Simulation summary

DFT-r2SCAN gives BiSc2OsO8 (Cmmm, #65) an electron density-of-states effective mass of 1.1 m_0, a NC (300 K) of 3e+19 per cm³, an energy separation to the next conduction band of the same spin of 0.00 eV, a hole effective mass mh* of 13 m_0, a density of states effective mass of holes of 11 m_0 and a Nv at 300 K of 9e+20 per cm³.
DFT-r2SCAN predicts that La4NiSn3 (Pmm2, #25) has a mean atomic volume of 30.3 Å3/atom.
DFT-r2SCAN predicts that Sr10Mg5W3Mo2O30 (I4/m) has a mean Bader basin volume V_Bader of Sr of 15.8 Å³, a mean Bader basin volume V_Bader of Mg of 4.4 Å³, a mean Bader basin volume V_Bader of W of 8.3 Å³, a mean Bader basin volume V_Bader of Mo of 8.2 Å³ and a mean Bader basin volume V_Bader of O of 13.2 Å³.
DFT-r2SCAN gives LaPt5 (P6/mmm, #191) an optical reflectivity R at 450 nm of 58 %, an optical reflectivity R at 550 nm of 66 %, an optical reflectivity R at 633 nm of 63 % and an optical reflectivity R at 650 nm of 63 %.
r2SCAN+rVV10 predicts that NaLaBr4 (P2/c, #13) has an electron effective mass in a direction tilted 10 degrees from the perpendicular to the ab plane of 42 m_0.
r2SCAN+rVV10 gives C8H18N2O4 (P-1) a second-order elastic constant C24 of 1.0 GPa, a second-order elastic constant C25 of 1.0 GPa, a second-order elastic constant C26 of 0.6 GPa, a second-order elastic constant C34 of -2.6 GPa, a second-order elastic constant C35 of 0.6 GPa and a second-order elastic constant C36 of 1.0 GPa.
DFT-r2SCAN gives dialuminum triselenide (Cc, #9) a shear modulus of 22.8 GPa, an elastic modulus (E) of 55.7 GPa, a Poisson's ratio ν of 0.22, a ρ of 3.81 g/cc, a modulus of hydrostatic compression of 32.0 GPa and a universal elastic anisotropy index of 0.31. As measured, it has a density of 3.91 g/cm³ (monoclinic).
r2SCAN+rVV10 predicts that KAlH4P4O14 (P-1, #2) has a shear modulus of 28.7 GPa, an elastic modulus (E) of 70.5 GPa, a Poisson's ratio ν of 0.23, a ρ of 2.66 g/cc, a modulus of hydrostatic compression of 39.0 GPa and a universal elastic anisotropy index of 2.3.